Calculated properties

formula; case; method; shortest bond from adsorbate N to surface Al [Å]; largest change in Si-N bond length on adsorption [Å]; largest change in C-N bond length on adsorption [Å]; largest change in Si-C bond length on adsorption [Å]
dimethylaminotrimethylsilane (DMATMS) inhibitor on uncovered Al(111); coverage 0.91 per nm², intact; r2SCAN+rVV10; 2.22; 0.098; 0.039; -0.012